First-principles data

| Compound | Functional | Remark | Result |
|---|---|---|---|
| I-42d ZnGeAs2(101) on I-42d ZnSiAs2(101), fit 2 | r2SCAN+rVV10 with HSE06 band edges | not checked against measurements | VBM of ZnGeAs$_2$ relative to ZnSiAs$_2$ 0.27 eV; CBM of ZnGeAs$_2$ relative to ZnSiAs$_2$ -0.41 eV |
| tetragonal Cu$_2$CdGeSe$_4$(001)/tetragonal Ga$_2$AsP(100) [zincblende (110)] interface | r2SCAN+rVV10 with HSE06 band edges | - | VBM of Cu$_2$CdGeSe$_4$ relative to Ga$_2$AsP 0.43 eV; CBM of Cu$_2$CdGeSe$_4$ relative to Ga$_2$AsP -0.50 eV |